Relaxed structures from a DFT study of Ir(Me-amd) adsorbed on Si-terminated IrSi(011) (axes b < a < c) precovered with 15.3 Si per nm²

They can include metastable forms and reference structures, such as a clean host or a free molecule. Learned potentials proposed many of the starting structures, and made any amorphous part.

A slab (C4H9Ir49N2Si72), relaxed in rev-vdW-DF2 with the first 48 atoms held:
136
Lattice="13.176 0 0 -5.5698 11.9409 0 0 0 27.5" pbc="T T F"
Si 6.923 2.416 6
Si -0.296 2.818 6
Si 2.237 5.401 6
Si 8.194 5.803 6
Si -2.449 8.386 6
Si 3.507 8.788 6
Si 6.04 11.371 6
Si -1.179 11.774 6
Ir 0.398 0.6 6.788
Ir 4.62 2.107 6.788
Ir 8.888 3.585 6.788
Ir -0.066 5.092 6.788
Ir 4.201 6.571 6.788
Ir 8.423 8.078 6.788
Ir -0.485 9.556 6.788
Ir 3.737 11.063 6.788
Ir 6.696 0.194 7.05
Ir 10.963 1.672 7.05
Ir 2.009 3.179 7.05
Ir 6.277 4.657 7.05
Ir -2.677 6.164 7.05
Ir 1.59 7.643 7.05
Ir 5.812 9.15 7.05
Ir -3.096 10.628 7.05
Si 2.703 0.961 7.837
Si 8.66 1.364 7.837
Si 11.193 3.947 7.837
Si 3.973 4.349 7.837
Si 6.506 6.932 7.837
Si -0.713 7.334 7.837
Si 1.82 9.917 7.837
Si 7.777 10.319 7.837
Si 12.434 0.724 8.916
Si 5.215 1.126 8.916
Si 7.747 3.709 8.916
Si 0.528 4.111 8.916
Si 3.061 6.694 8.916
Si 9.018 7.096 8.916
Si -1.625 9.68 8.916
Si 4.331 10.082 8.916
Ir 10.131 0.415 9.704
Ir 1.222 1.894 9.704
Ir 5.444 3.401 9.704
Ir 9.712 4.879 9.704
Ir 0.758 6.386 9.704
Ir 5.025 7.864 9.704
Ir -3.929 9.371 9.704
Ir 0.339 10.849 9.704
Ir -1.364 2.985 9.863
Ir 3.323 0.019 10.013
Ir 7.524 1.495 10.011
Ir 2.818 4.489 9.964
Ir 7.11 5.973 10.015
Ir -1.835 7.474 10.005
Ir 2.431 8.949 9.965
Ir 6.654 10.464 9.981
Si 9.505 2.679 10.624
Si 3.462 2.32 10.714
Si -1.165 5.228 10.749
Si 7.292 8.261 10.722
Si 0.18 8.596 10.726
Si -4.54 11.62 10.724
Si 4.812 5.62 10.754
Si 2.615 11.217 10.783
Si 0.17 2.055 11.789
Si 6.018 2.401 11.849
Si 8.505 4.925 11.827
Si 1.347 5.484 11.844
Si 3.897 7.993 11.829
Si -3.359 8.307 11.84
Si -0.793 10.979 11.841
Si 5.146 11.309 11.807
Ir 11.038 1.71 12.26
Ir -2.73 6.076 12.616
Ir 5.84 9.149 12.648
Ir -3.116 10.605 12.575
Ir 6.708 0.207 12.727
Ir 4.035 1.216 12.735
Ir 8.295 2.626 12.739
Ir 6.215 4.659 12.724
Ir 1.639 7.751 12.742
Ir 1.978 3.267 12.836
Ir 3.618 5.754 12.809
Ir 7.849 7.141 12.776
Ir -1.092 8.679 12.756
Ir 7.429 11.659 12.849
Ir 3.264 10.253 12.883
Ir -0.588 4.358 12.98
Si 10.338 3.674 13.501
Si 4.325 3.482 13.618
Si 5.57 6.901 13.632
Si 8.175 9.453 13.621
Si 0.873 9.953 13.592
Si 9.28 0.556 13.692
Si 1.804 0.886 13.704
Si -0.379 6.613 13.674
Si 12.003 1.266 14.402
Si 0.445 3.095 14.854
Si 8.125 3.804 14.914
Si 9.632 5.814 14.884
Si 5.031 9.043 14.934
Si 1.91 6.758 14.982
Si -2.856 10.392 15.012
Si 6.486 0.407 15.105
Si 2.439 4.419 15.058
Si 2.67 8.967 15.074
Si 4.396 1.436 15.226
Si 6.018 4.828 15.194
Si 7.976 7.431 15.299
Si -0.964 8.981 15.267
Si 6.554 10.819 15.286
Si -1.317 4.888 15.494
Ir 10.342 0.582 15.897
Si 10.449 2.943 15.909
Si 2.37 0.571 16.013
Si 8.229 1.67 16.101
Si 8.425 9.55 16.149
Si 4.319 3.574 16.218
Si -0.186 6.87 16.169
Si 5.811 7.013 16.17
Si 0.908 10.186 16.162
N 8.066 1.517 17.906
N 4.182 11.858 17.854
H 6.717 3.108 17.989
H 5.765 10.487 17.956
C 8.746 0.501 18.497
H 4.206 9.824 18.494
C 4.846 10.726 18.503
C 7.02 2.258 18.614
H 6.122 1.646 18.798
H 5.123 10.949 19.546
H 7.392 2.66 19.568
C 8.343 0.036 19.868
H 2.676 10.882 19.879
H 7.391 0.466 20.189
H 9.112 0.303 20.61

A slab (C4H9Ir49N2Si72), relaxed in rev-vdW-DF2 with the first 48 atoms held:
136
Lattice="13.176 0 0 -5.5698 11.9409 0 0 0 27.5" pbc="T T F"
Si 6.923 2.416 6
Si -0.296 2.818 6
Si 2.237 5.401 6
Si 8.194 5.803 6
Si -2.449 8.386 6
Si 3.507 8.788 6
Si 6.04 11.371 6
Si -1.179 11.774 6
Ir 0.398 0.6 6.788
Ir 4.62 2.107 6.788
Ir 8.888 3.585 6.788
Ir -0.066 5.092 6.788
Ir 4.201 6.571 6.788
Ir 8.423 8.078 6.788
Ir -0.485 9.556 6.788
Ir 3.737 11.063 6.788
Ir 6.696 0.194 7.05
Ir 10.963 1.672 7.05
Ir 2.009 3.179 7.05
Ir 6.277 4.657 7.05
Ir -2.677 6.164 7.05
Ir 1.59 7.643 7.05
Ir 5.812 9.15 7.05
Ir -3.096 10.628 7.05
Si 2.703 0.961 7.837
Si 8.66 1.364 7.837
Si 11.193 3.947 7.837
Si 3.973 4.349 7.837
Si 6.506 6.932 7.837
Si -0.713 7.334 7.837
Si 1.82 9.917 7.837
Si 7.777 10.319 7.837
Si 12.434 0.724 8.916
Si 5.215 1.126 8.916
Si 7.747 3.709 8.916
Si 0.528 4.111 8.916
Si 3.061 6.694 8.916
Si 9.018 7.096 8.916
Si -1.625 9.68 8.916
Si 4.331 10.082 8.916
Ir 10.131 0.415 9.704
Ir 1.222 1.894 9.704
Ir 5.444 3.401 9.704
Ir 9.712 4.879 9.704
Ir 0.758 6.386 9.704
Ir 5.025 7.864 9.704
Ir -3.929 9.371 9.704
Ir 0.339 10.849 9.704
Ir 2.824 4.484 9.914
Ir 3.318 0.016 10.011
Ir 7.532 1.503 9.999
Ir -1.357 2.994 9.992
Ir 7.098 5.963 10.033
Ir -1.835 7.503 10.003
Ir 2.432 8.95 9.965
Ir 6.65 10.465 9.955
Si 3.476 2.322 10.704
Si 9.533 2.638 10.696
Si -1.175 5.294 10.66
Si 7.31 8.259 10.697
Si 0.185 8.606 10.715
Si 4.788 5.616 10.769
Si 2.635 11.213 10.765
Si -4.566 11.611 10.771
Si 0.136 1.985 11.845
Si 6.031 2.456 11.832
Si 8.529 4.954 11.81
Si 1.363 5.45 11.821
Si 3.888 7.981 11.818
Si -3.361 8.363 11.841
Si -0.801 10.953 11.83
Si 5.184 11.383 11.827
Ir 10.956 1.713 12.633
Ir -2.679 6.136 12.602
Ir 5.867 9.177 12.566
Ir -3.102 10.643 12.629
Ir 6.718 0.183 12.691
Ir 4.121 1.219 12.729
Ir 2.094 3.238 12.68
Ir -0.587 4.148 12.696
Ir 1.607 7.708 12.716
Ir -1.093 8.662 12.745
Ir 8.258 2.687 12.757
Ir 7.868 7.166 12.793
Ir 6.242 4.725 12.856
Ir 3.641 5.801 12.875
Ir 3.262 10.195 12.923
Ir 7.454 11.757 12.967
Si 10.344 3.878 13.523
Si 9.09 0.513 13.556
Si 1.92 0.944 13.621
Si 4.354 3.496 13.611
Si -0.432 6.458 13.562
Si 8.185 9.463 13.617
Si 0.857 9.921 13.577
Si 5.583 6.99 13.662
Si 7.804 4.16 14.706
Si 0.323 3.522 14.818
Si 4.926 9.328 14.784
Si 2.459 4.474 14.935
Si 9.742 6.022 14.892
Si 1.907 6.803 14.953
Si -2.911 10.375 15.045
Si 6.378 0.386 15.099
Si 10.855 1.796 15.061
Si 0.027 1.072 15.247
Si 4.286 1.463 15.223
Si -0.998 9.009 15.233
Si 2.613 9.018 15.159
Si 6.738 10.785 15.226
Si 7.904 7.381 15.301
Si 8.259 1.849 15.376
Si 5.776 4.954 15.413
Ir 9.902 3.8 15.892
Si -0.315 6.794 15.908
Si 2.28 0.528 16.094
Si 5.691 7.209 16.155
Si 8.435 9.448 16.197
Si 0.824 10.213 16.185
Si 4.141 3.558 16.305
Si -1.156 4.653 16.41
H 7.606 3.963 17.886
N 9.689 3.955 18.029
N -1.222 4.418 18.199
H 0.788 4.965 18.331
C 8.376 3.752 18.639
C 10.755 4.134 18.786
H 8.241 2.708 18.972
C -0.022 4.648 19.003
H 0.31 3.73 19.513
H 8.2 4.426 19.492
H -0.168 5.444 19.75
C 10.709 4.043 20.286
H 9.811 3.527 20.633
H -1.591 3.502 20.665
H 10.727 5.049 20.737

A slab (C4H9Ir49N2Si72), relaxed in rev-vdW-DF2 with the first 48 atoms held:
136
Lattice="13.176 0 0 -5.5698 11.9409 0 0 0 27.5" pbc="T T F"
Si 6.923 2.416 6
Si -0.296 2.818 6
Si 2.237 5.401 6
Si 8.194 5.803 6
Si -2.449 8.386 6
Si 3.507 8.788 6
Si 6.04 11.371 6
Si -1.179 11.774 6
Ir 0.398 0.6 6.788
Ir 4.62 2.107 6.788
Ir 8.888 3.585 6.788
Ir -0.066 5.092 6.788
Ir 4.201 6.571 6.788
Ir 8.423 8.078 6.788
Ir -0.485 9.556 6.788
Ir 3.737 11.063 6.788
Ir 6.696 0.194 7.05
Ir 10.963 1.672 7.05
Ir 2.009 3.179 7.05
Ir 6.277 4.657 7.05
Ir -2.677 6.164 7.05
Ir 1.59 7.643 7.05
Ir 5.812 9.15 7.05
Ir -3.096 10.628 7.05
Si 2.703 0.961 7.837
Si 8.66 1.364 7.837
Si 11.193 3.947 7.837
Si 3.973 4.349 7.837
Si 6.506 6.932 7.837
Si -0.713 7.334 7.837
Si 1.82 9.917 7.837
Si 7.777 10.319 7.837
Si 12.434 0.724 8.916
Si 5.215 1.126 8.916
Si 7.747 3.709 8.916
Si 0.528 4.111 8.916
Si 3.061 6.694 8.916
Si 9.018 7.096 8.916
Si -1.625 9.68 8.916
Si 4.331 10.082 8.916
Ir 10.131 0.415 9.704
Ir 1.222 1.894 9.704
Ir 5.444 3.401 9.704
Ir 9.712 4.879 9.704
Ir 0.758 6.386 9.704
Ir 5.025 7.864 9.704
Ir -3.929 9.371 9.704
Ir 0.339 10.849 9.704
Ir 2.826 4.469 9.946
Ir 6.639 10.457 9.944
Ir 3.313 0.012 10.035
Ir 7.53 1.508 10.018
Ir -1.363 2.983 9.973
Ir 7.108 5.965 9.996
Ir -1.838 7.503 9.975
Ir 2.44 8.962 9.955
Si -1.171 5.279 10.636
Si 9.548 2.639 10.694
Si 7.312 8.249 10.687
Si 0.168 8.622 10.674
Si 2.63 11.231 10.737
Si -4.557 11.59 10.744
Si 3.476 2.298 10.752
Si 4.799 5.62 10.755
Si 0.101 1.978 11.808
Si 6.013 2.354 11.845
Si 8.502 4.932 11.833
Si 1.321 5.342 11.8
Si 3.882 7.915 11.818
Si -3.384 8.388 11.82
Si 5.156 11.373 11.815
Si -0.816 10.951 11.86
Ir -2.686 6.147 12.482
Ir 1.559 7.626 12.528
Ir 6.213 4.668 12.646
Ir 5.834 9.108 12.569
Ir 6.736 0.126 12.698
Ir 10.963 1.684 12.655
Ir 8.269 2.672 12.718
Ir -0.642 4.139 12.706
Ir -1.091 8.642 12.717
Ir -3.11 10.595 12.681
Ir 4.08 1.201 12.82
Ir 2.036 3.187 12.779
Ir 7.853 7.163 12.812
Ir 3.243 10.118 12.833
Ir 3.59 5.728 12.87
Ir 7.442 11.694 12.859
Si -0.404 6.423 13.515
Si 9.086 0.494 13.608
Si 1.735 0.951 13.641
Si 4.385 3.485 13.625
Si 8.118 9.478 13.632
Si 0.907 9.816 13.579
Si 10.289 3.912 13.653
Si 5.555 6.908 13.703
Si 4.88 9.75 14.642
Si 9.671 6.353 14.651
Si 2.169 6.771 14.742
Si 11.988 1.42 14.813
Si 0.358 3.309 14.79
Si 2.568 4.373 15.047
Si -2.847 10.087 15.044
Si 6.585 0.177 15.123
Si 8.225 3.159 15.093
Si 6.336 4.658 15.111
Si 4.669 1.436 15.247
Si -0.904 8.8 15.211
Si 7.713 7.465 15.328
Si 2.783 8.965 15.259
Si 6.748 11.047 15.274
Si 2.697 0.37 15.679
Si 0.008 6.718 15.825
Si 8.658 0.936 15.89
Ir 9.907 4.534 16.068
Si 5.657 6.735 16.12
Si 4.525 3.542 16.212
Si 8.35 9.521 16.214
Si 0.863 10.034 16.196
Si -0.939 4.649 16.276
Si 10.468 2.205 16.607
H 1.116 3.862 18.029
H 8.174 5.952 17.951
N -0.879 4.471 18.091
N 10.101 5.153 18.076
C 8.909 5.7 18.726
C 0.396 4.242 18.767
C -1.964 4.932 18.76
H 0.811 5.169 19.196
H 9.131 6.621 19.289
H 8.443 4.961 19.399
H 0.3 3.488 19.563
C -1.855 5.151 20.239
H -1.102 5.922 20.46
H -1.523 4.224 20.73
H 10.37 5.454 20.683

A slab (C4H9Ir49N2Si72), relaxed in rev-vdW-DF2 with the first 48 atoms held:
136
Lattice="13.176 0 0 -5.5698 11.9409 0 0 0 27.5" pbc="T T F"
Si 6.923 2.416 6
Si -0.296 2.818 6
Si 2.237 5.401 6
Si 8.194 5.803 6
Si -2.449 8.386 6
Si 3.507 8.788 6
Si 6.04 11.371 6
Si -1.179 11.774 6
Ir 0.398 0.6 6.788
Ir 4.62 2.107 6.788
Ir 8.888 3.585 6.788
Ir -0.066 5.092 6.788
Ir 4.201 6.571 6.788
Ir 8.423 8.078 6.788
Ir -0.485 9.556 6.788
Ir 3.737 11.063 6.788
Ir 6.696 0.194 7.05
Ir 10.963 1.672 7.05
Ir 2.009 3.179 7.05
Ir 6.277 4.657 7.05
Ir -2.677 6.164 7.05
Ir 1.59 7.643 7.05
Ir 5.812 9.15 7.05
Ir -3.096 10.628 7.05
Si 2.703 0.961 7.837
Si 8.66 1.364 7.837
Si 11.193 3.947 7.837
Si 3.973 4.349 7.837
Si 6.506 6.932 7.837
Si -0.713 7.334 7.837
Si 1.82 9.917 7.837
Si 7.777 10.319 7.837
Si 12.434 0.724 8.916
Si 5.215 1.126 8.916
Si 7.747 3.709 8.916
Si 0.528 4.111 8.916
Si 3.061 6.694 8.916
Si 9.018 7.096 8.916
Si -1.625 9.68 8.916
Si 4.331 10.082 8.916
Ir 10.131 0.415 9.704
Ir 1.222 1.894 9.704
Ir 5.444 3.401 9.704
Ir 9.712 4.879 9.704
Ir 0.758 6.386 9.704
Ir 5.025 7.864 9.704
Ir -3.929 9.371 9.704
Ir 0.339 10.849 9.704
Ir 6.647 10.458 9.943
Ir 3.308 0.009 10.01
Ir 7.537 1.516 9.998
Ir -1.365 2.993 9.992
Ir 2.827 4.486 9.97
Ir 7.097 5.958 10.03
Ir -1.829 7.502 9.967
Ir 2.44 8.961 9.978
Si 3.475 2.314 10.704
Si 9.515 2.656 10.715
Si -1.15 5.265 10.681
Si 7.316 8.246 10.71
Si 0.179 8.611 10.683
Si 2.635 11.235 10.729
Si 4.82 5.599 10.785
Si -4.57 11.615 10.757
Si 0.133 2.015 11.84
Si 8.492 4.97 11.819
Si 1.359 5.419 11.829
Si 3.897 7.942 11.812
Si -3.385 8.4 11.816
Si -0.83 10.96 11.815
Si 5.188 11.388 11.803
Si 6.039 2.461 11.858
Ir -2.681 6.181 12.443
Ir 5.843 9.152 12.546
Ir 6.697 0.171 12.606
Ir -3.108 10.642 12.63
Ir 4.065 1.217 12.713
Ir 10.975 1.719 12.65
Ir 1.608 7.685 12.654
Ir -1.091 8.674 12.71
Ir 8.311 2.718 12.839
Ir 2.005 3.24 12.819
Ir -0.635 4.253 12.858
Ir 6.259 4.708 12.897
Ir 3.632 5.753 12.865
Ir 7.865 7.208 12.904
Ir 3.244 10.185 12.863
Ir 7.444 11.722 12.901
Si 9.095 0.501 13.536
Si 10.264 3.97 13.587
Si -0.385 6.556 13.572
Si 0.868 9.902 13.555
Si 4.361 3.455 13.651
Si 5.543 6.982 13.704
Si 8.171 9.517 13.658
Si 1.87 0.871 13.751
Si 9.596 6.388 14.587
Si 4.887 9.513 14.694
Si 12.033 1.307 14.765
Si 0.552 3.044 14.819
Si 2.003 6.765 14.884
Si 6.305 0.207 15.024
Si 7.917 3.775 14.996
Si 2.521 4.421 15.061
Si 2.649 8.983 15.14
Si -2.881 10.385 15.066
Si 4.291 1.348 15.224
Si -1.043 8.864 15.198
Si -0.958 4.788 15.35
Si 6.695 10.93 15.286
Si 5.923 4.9 15.36
Si 7.652 7.482 15.415
Si 8.208 1.456 15.499
Ir 9.956 4.555 15.975
Si 2.261 0.569 16.122
Si -0.098 6.834 16.117
Si 0.786 10.075 16.15
Si 10.359 2.256 16.248
Si 5.476 7.088 16.195
Si 8.393 9.548 16.218
Si 4.314 3.468 16.286
H 10.953 0.171 17.953
N 10.656 2.239 18.022
N 10.168 4.497 18.076
H 9.599 6.508 18.103
C 11.012 0.985 18.69
C 10.53 3.401 18.722
C 10.024 5.769 18.792
H 12.044 1.006 19.076
H -2.175 6.151 19.133
H 10.319 0.748 19.511
H 9.343 5.678 19.653
C 10.815 3.376 20.195
H 11.763 2.857 20.392
H 10.879 4.382 20.616
H 10.026 2.825 20.732

A slab (C4H9Ir49N2Si72), relaxed in rev-vdW-DF2 with the first 48 atoms held:
136
Lattice="13.176 0 0 -5.5698 11.9409 0 0 0 27.5" pbc="T T F"
Si 6.923 2.416 6
Si -0.296 2.818 6
Si 2.237 5.401 6
Si 8.194 5.803 6
Si -2.449 8.386 6
Si 3.507 8.788 6
Si 6.04 11.371 6
Si -1.179 11.774 6
Ir 0.398 0.6 6.788
Ir 4.62 2.107 6.788
Ir 8.888 3.585 6.788
Ir -0.066 5.092 6.788
Ir 4.201 6.571 6.788
Ir 8.423 8.078 6.788
Ir -0.485 9.556 6.788
Ir 3.737 11.063 6.788
Ir 6.696 0.194 7.05
Ir 10.963 1.672 7.05
Ir 2.009 3.179 7.05
Ir 6.277 4.657 7.05
Ir -2.677 6.164 7.05
Ir 1.59 7.643 7.05
Ir 5.812 9.15 7.05
Ir -3.096 10.628 7.05
Si 2.703 0.961 7.837
Si 8.66 1.364 7.837
Si 11.193 3.947 7.837
Si 3.973 4.349 7.837
Si 6.506 6.932 7.837
Si -0.713 7.334 7.837
Si 1.82 9.917 7.837
Si 7.777 10.319 7.837
Si 12.434 0.724 8.916
Si 5.215 1.126 8.916
Si 7.747 3.709 8.916
Si 0.528 4.111 8.916
Si 3.061 6.694 8.916
Si 9.018 7.096 8.916
Si -1.625 9.68 8.916
Si 4.331 10.082 8.916
Ir 10.131 0.415 9.704
Ir 1.222 1.894 9.704
Ir 5.444 3.401 9.704
Ir 9.712 4.879 9.704
Ir 0.758 6.386 9.704
Ir 5.025 7.864 9.704
Ir -3.929 9.371 9.704
Ir 0.339 10.849 9.704
Ir 3.32 0.015 10.008
Ir 7.53 1.5 9.993
Ir -1.355 2.997 9.987
Ir 2.823 4.497 9.997
Ir 7.106 5.962 10.023
Ir -1.834 7.5 10.008
Ir 2.429 8.933 9.982
Ir 6.642 10.464 9.951
Si 3.477 2.316 10.71
Si 9.52 2.642 10.665
Si -1.183 5.295 10.686
Si 4.831 5.62 10.735
Si 7.286 8.275 10.703
Si 0.194 8.594 10.736
Si -4.557 11.604 10.728
Si 2.621 11.218 10.752
Si 0.165 2.01 11.843
Si 6.063 2.465 11.847
Si 8.531 4.995 11.795
Si 3.886 7.971 11.844
Si -3.362 8.348 11.839
Si -0.793 10.963 11.828
Si 5.157 11.365 11.812
Si 1.369 5.488 11.856
Ir 11.019 1.682 12.616
Ir -2.672 6.165 12.636
Ir 5.831 9.185 12.633
Ir -3.104 10.62 12.605
Ir 6.716 0.222 12.677
Ir 4.091 1.217 12.718
Ir -0.584 4.213 12.732
Ir 7.847 7.166 12.749
Ir 8.357 2.664 12.786
Ir 2.034 3.241 12.846
Ir 3.666 5.733 12.791
Ir -1.077 8.695 12.752
Ir 6.313 4.68 12.886
Ir 1.632 7.702 12.895
Ir 3.227 10.213 12.851
Ir 7.457 11.7 12.855
Si 10.305 3.909 13.329
Si 9.134 0.489 13.609
Si 1.892 0.832 13.609
Si 4.392 3.474 13.62
Si -0.442 6.55 13.599
Si 8.173 9.457 13.588
Si 0.86 9.969 13.595
Si 5.579 6.937 13.659
Si 7.933 4.089 14.75
Si 11.984 1.298 14.775
Si 2.508 4.563 14.913
Si 4.983 9.13 14.912
Si -2.923 10.49 15.042
Si 6.459 0.416 15.108
Si 0.985 2.524 15.115
Si -0.487 4.431 15.092
Si 9.748 5.686 15.056
Si 2.632 8.928 15.064
Si 4.383 1.494 15.219
Si 1.638 6.789 15.224
Si 8.073 7.382 15.222
Si -1.021 9.057 15.246
Si 6.638 10.807 15.159
Si 5.88 4.971 15.402
Si 8.375 1.79 15.463
Si 2.353 0.724 16.1
Si 8.421 9.526 16.139
Si 0.886 10.199 16.138
Si -0.593 6.802 16.153
Si 5.898 7.191 16.197
Si 4.207 3.62 16.286
Si 10.523 2.57 16.381
Ir -1.968 4.801 16.705
H 10.019 0.075 17.51
N 10.892 1.901 18.02
C 10.639 0.49 18.317
H 6.001 11.841 18.354
N -1.454 3.998 18.587
C 11.542 2.714 18.89
H 10.087 0.364 19.261
H -0.873 5.885 19.265
H 0.348 4.623 19.54
C -0.736 4.839 19.55
H 12.042 1.059 20.197
C 12.069 2.151 20.18
H -0.068 2.472 20.337
H -1.112 4.706 20.577
H 11.481 2.522 21.035

A slab (Ir48Si72), relaxed in rev-vdW-DF2 with the first 48 atoms held:
120
Lattice="13.176 0 0 -5.5698 11.9409 0 0 0 27.5" pbc="T T F"
Si 6.923 2.416 6
Si -0.296 2.818 6
Si 2.237 5.401 6
Si 8.194 5.803 6
Si -2.449 8.386 6
Si 3.507 8.788 6
Si 6.04 11.371 6
Si -1.179 11.774 6
Ir 0.398 0.6 6.788
Ir 4.62 2.107 6.788
Ir 8.888 3.585 6.788
Ir -0.066 5.092 6.788
Ir 4.201 6.571 6.788
Ir 8.423 8.078 6.788
Ir -0.485 9.556 6.788
Ir 3.737 11.063 6.788
Ir 6.696 0.194 7.05
Ir 10.963 1.672 7.05
Ir 2.009 3.179 7.05
Ir 6.277 4.657 7.05
Ir -2.677 6.164 7.05
Ir 1.59 7.643 7.05
Ir 5.812 9.15 7.05
Ir -3.096 10.628 7.05
Si 2.703 0.961 7.837
Si 8.66 1.364 7.837
Si 11.193 3.947 7.837
Si 3.973 4.349 7.837
Si 6.506 6.932 7.837
Si -0.713 7.334 7.837
Si 1.82 9.917 7.837
Si 7.777 10.319 7.837
Si 12.434 0.724 8.916
Si 5.215 1.126 8.916
Si 7.747 3.709 8.916
Si 0.528 4.111 8.916
Si 3.061 6.694 8.916
Si 9.018 7.096 8.916
Si -1.625 9.68 8.916
Si 4.331 10.082 8.916
Ir 10.131 0.415 9.704
Ir 1.222 1.894 9.704
Ir 5.444 3.401 9.704
Ir 9.712 4.879 9.704
Ir 0.758 6.386 9.704
Ir 5.025 7.864 9.704
Ir -3.929 9.371 9.704
Ir 0.339 10.849 9.704
Ir 2.83 4.493 9.913
Ir 3.314 0.006 10
Ir 7.534 1.51 10.002
Ir -1.359 2.992 9.976
Ir 7.097 5.956 10.024
Ir -1.837 7.499 9.999
Ir 2.43 8.939 9.955
Ir 6.649 10.469 9.953
Si 3.494 2.312 10.68
Si 9.523 2.647 10.692
Si -1.192 5.294 10.675
Si 7.303 8.265 10.684
Si 0.18 8.602 10.716
Si 4.798 5.613 10.768
Si 2.623 11.209 10.753
Si -4.567 11.607 10.768
Si 0.106 1.974 11.841
Si 8.508 4.952 11.814
Si 1.362 5.444 11.814
Si 3.894 7.984 11.815
Si -3.363 8.337 11.842
Si -0.81 10.937 11.825
Si 5.177 11.361 11.819
Si 6.029 2.463 11.854
Ir 10.918 1.691 12.543
Ir 2.09 3.224 12.589
Ir -2.685 6.101 12.604
Ir 5.865 9.177 12.57
Ir -3.118 10.629 12.604
Ir 6.702 0.174 12.68
Ir 4.108 1.196 12.702
Ir -0.586 4.13 12.683
Ir 7.862 7.151 12.738
Ir 1.617 7.713 12.712
Ir -1.093 8.661 12.743
Ir 8.266 2.691 12.779
Ir 6.242 4.713 12.883
Ir 3.637 5.79 12.85
Ir 3.256 10.193 12.888
Ir 7.435 11.756 12.959
Si 9.07 0.501 13.517
Si 10.343 3.842 13.535
Si -0.434 6.453 13.537
Si 1.88 0.983 13.606
Si 4.322 3.478 13.603
Si 5.593 6.982 13.649
Si 8.183 9.458 13.605
Si 0.855 9.916 13.575
Si 7.86 4.182 14.778
Si 4.977 9.257 14.825
Si 2.179 4.249 14.861
Si 1.886 6.685 14.927
Si 10.562 1.896 15.043
Si -0.163 3.743 15.045
Si 9.791 5.742 15.023
Si -2.875 10.422 15.028
Si 6.435 0.373 15.092
Si -0.307 1.172 15.146
Si 2.628 8.915 15.075
Si 4.335 1.441 15.221
Si 8.031 7.334 15.214
Si -0.969 9.022 15.248
Si 6.759 10.78 15.266
Si 8.193 1.928 15.439
Si 5.741 4.999 15.376
Si -0.34 6.767 15.907
Si 2.229 0.628 15.957
Si 5.817 7.238 16.143
Si 8.498 9.412 16.145
Si 0.901 10.178 16.145
Si 4.056 3.577 16.179
Si -1.659 4.933 16.643
